Calculated properties

Sn₂Ru₂LaCa (P4mm, No. 99), (001) plane strained biaxially by +4.5% by rev-vdW-DF2 → volume 26.5 Å³/atom
V4ZnC2Sb (P-6m2) by SevenNet-0 (machine-learned potential) → volume 12.7 Å³/atom
ordered YFe₂Sn₀.₅Si₁.₅ (Amm2, No. 38) by DFT-HSE06 → density of states within about 0.2 eV of the Fermi level 0.241 states/eV per atom, spin polarisation near the Fermi level -23.78 %, largest spin moment on one atom 3.091 μB
AgYSe₂ (P2/m, No. 10) by DFT-PBEsol → energy of formation -1.20 eV/atom